Calculated properties

Na₂MgSnSe₄ (I-4, #82), (100) facet, thickness t = 17.2 Å
functional: PBEsol
CBM depth below vacuum: 4.20 eV